Simulation summary

GGA-PBEsol gives Na2NiO2 (P21/m) a shortest interatomic distance involving Ni of 1.862 Å.